Si(111), with one H on each top Si atom, reaction Si-H* + MgCp2 → Si-Mg(C5H5)* + CpH (ligand exchange on a hydrogen-ended surface), 1.15 nm² cell | r²SCAN+rVV10 | change in the cell's outward dipole (at the transition state, from the surface before the step) 0.41 e Å | Hirshfeld charge of the reacting Si atom (at the transition state) -0.03 e | Hirshfeld charge of the reacting H atom (at the transition state) -0.01 e | Hirshfeld charge of the reacting Mg atom (at the transition state) 0.47 e | change in the cell's outward dipole (after the step, with any gaseous product gone, from the surface before the step) 0.21 e Å
CH2CCHCCH(a) → CHCCHCCH(a) + H(a) on IrAl(110)-Al/Ir | rev-vdW-DF2 (remark: this method missed its lab check) | activation barrier from the adsorbed reactant 0.53 eV | energy of the transition state relative to the gas-phase reactant -3.11 eV
adsorbate-free (010) face of NiSi (Miller indices referred to the Pnma cell with b shortest), reaction Ru(tmm)(CO)3 → Ru(tmm)(CO)2* + CO* (with further changes of bonds; Ru(tmm)(CO)3 = tricarbonyl(trimethylenemethane)ruthenium), 1.13 nm² supercell | rev-vdW-DF2//r²SCAN+rVV10 (remark: r2SCAN+rVV10 missed its lab check on barriers; a lower, reacted state exists; the adsorbed molecule has a nearly broken bond; the slab has a lower form) | activation barrier (from the adsorbed state) 0.41 eV
non-crystalline In–Ga–Zn oxide with [In]:[Ga]:[Zn] = 4:2:3, In atom (bonded to 4 O at 2.03 to 2.07 Å), undefected host, quenched structure no. 6 | r2SCAN (remark: such values missed their lab check, which had only other elements; a learned potential made the glass) | quadrupole coupling C_Q of ¹¹⁵In 51 MHz | field-gradient asymmetry η 0.34
O-covered Mo(110) (0.50 ML, threefold sites, 2×1), C atom (in C2F3O2; bonded to 3 F and C) of reacted CF3COOH (split into C2F3O2 (on Mo) and H (on Mo)), surface coverage 0.89 nm⁻² | RPBE ΔSCF on r²SCAN+rVV10 geometries (remark: not checked against measurements; other products may be lower) | core-level C 1s binding-energy shift (relative to C bonded to 3 F and C in gaseous CF3COOH, after adding the adsorbate-free surface's work function) -2.16 eV
gas-phase dissociative electron attachment e⁻ + EtCOOH → CH3CH2CO2 + H⁻, parent molecule: propionic acid | r²SCAN-D4//ωB97X-D3(BJ) (remark: not checked against measurements) | thermochemical threshold energy at 0 K 3.59 eV
an isolated pair of neutral H and Se atoms, lowest electronic state found, relative to the separate atoms | scalar-relativistic CCSD(T) (remark: not checked against measurements) | interaction energy (0.25 Å apart) 438.8 eV | interaction energy (0.3 Å apart) 287.7 eV | interaction energy (0.35 Å apart) 199.0 eV | interaction energy (0.4 Å apart) 143.7 eV | interaction energy (0.45 Å apart) 107.0 eV | interaction energy (0.5 Å apart) 81.06 eV
gas-phase reaction Ca(OEt)2 → CaH(OEt) + MeCHO | PBE0-D3(BJ) (remark: not checked against measurements) | reaction enthalpy at 298 K 229.2 kJ/mol | reaction entropy at 298 K and 1 bar 168 J/(mol K)
GaN (P63mc) with Cd on 1.39% of the Ga sites (6.1×10²⁰ cm⁻³), periodic array of neutral dopants, at the undoped r2SCAN lattice, no spin-orbit coupling | r2SCAN (remark: not checked against measurements; its carriers are neither clearly free nor bound; the valence band edge is ill-defined) | calculated mean energy of the minority-spin impurity band in the gap (above the valence band edge) 0.06 eV | calculated bottom of the minority-spin impurity band in the gap (above the valence band edge) 0.00 eV | calculated top of the minority-spin impurity band in the gap (above the valence band edge) 0.14 eV | filling of the minority-spin impurity band in the gap 45 % | share on Cd of the minority-spin impurity band in the gap 8 % | share on Cd's neighbors of the minority-spin impurity band in the gap 31 %
aqueous [NbO(C2H3O2)(OH)3(H2O)]⁻, distorted octahedral, singlet, ligand bound by 1 carboxyl O; ligand, in any protonation state: acetate | ωB97M-V/SMD//B3LYP-D4 with no outer waters | HOMO energy -10.284 eV | LUMO energy (may be a diffuse state) 0.809 eV | continuum solvation energy -312.9 kJ/mol | dipole moment (about the center of mass) 9.89 D
bare Ru(0001), ordered monolayer of the thiol C12H26S (R-SH → RS* + ½ H2, R = dodecyl), 4.54 molecules per nm², 2 per cell | optB88-vdW on rev-vdW-DF2 geometries (remark: this kind of calculation missed its lab check; such changes were mostly too negative; noisy by about 0.05 eV) | change in work function on coating -1.98 eV
amorphous HfO2 with 6.7 OH per nm², reaction O-[C3H9Si]* + Hf(NEtMe)4 → O-Hf(NEtMe)3* + [C3H9Si]NEtMe (Hf(NEtMe)4 = tetrakis(ethylmethylamido)hafnium) at a full inhibitor layer of (dimethylamino)trimethylsilane (bound by SiMe3(NMe2) + H* → SiC3H9* + C2H7N; 2.5 per nm²), 1.19 nm² cell, gas at 10 Pa | transition-state theory on optB88-vdW//r²SCAN+rVV10 (remark: not checked against measurements; one patch of a glass that a learned potential made; with estimated vibrations) | log10 of the rate constant of the reaction from the adsorbed state in s⁻¹ (250 °C) -18.4
low-density amorphous InGaZnO4 (4.75 g/cm³), O atom (neighbours Ga at 1.84 Å (which has 5 O), Zn at 1.88 Å (4 O), In at 2.09 Å (5 O); 2.75 Å from the defect) at interstitial H (charge -1; as H on metal; nearest metals In at 1.9 Å, In at 1.9 Å, Ga at 3.2 Å, Ga at 3.2 Å and Zn at 3.3 Å) | r2SCAN (remark: not checked against measurements; a learned potential made the glass; usually not the lowest form at this charge; includes a lasting rearrangement of the glass; without the cell's charged background, about 0.2 eV higher per unit of positive charge; with the core hole its sign may differ) | initial-state O 1s binding-energy shift (relative to its element's mean in the defect-free film) -0.80 eV | initial-state O 1s binding-energy shift (relative to the same atom without the defect) -1.41 eV
AlFI2 on the Al-terminated (110) surface of Al3Ti | detailed balance with unit sticking on optB88-vdW//rev-vdW-DF2 (remark: the same calculation in rev-vdW-DF2 missed its lab check on binding energies) | log10 of the desorption rate constant in s⁻¹ (200 °C) -7.0 | log10 of the desorption rate constant in s⁻¹ (300 °C) -2.8 | log10 of the desorption rate constant in s⁻¹ (400 °C) 0.2
α-cristobalite SiO2(101) with 4.9 single silanols per nm², reaction O-H* + SiMe3(NHSiMe3) → O-SiMe3* + SiMe3(NH2) (first ligand exchange), 1.63 nm² cell | r²SCAN+rVV10 (remark: this method missed its lab check on barriers) | activation barrier (from the adsorbed state) 0.80 eV | transition-state energy (relative to the separated reactants) -0.13 eV | reverse barrier (from the adsorbed products) 1.17 eV | overall barrier (largest rise from any state to a later one, desorption included) 0.80 eV
interstitial O in amorphous Ga2O3, at a site where it rests at charge 0 as a peroxide ion, with O bonded to Ga at 1.95 Å, Ga at 2.10 Å, and O bonded to Ga at 1.93 Å, Ga at 2.01 Å | r2SCAN (remark: a learned potential made the glass; not checked against measurements, and a related check on crystals missed; the RPA puts such levels lower in energy; one site in one model) | transition level below conduction band (0/-2) 1.37 eV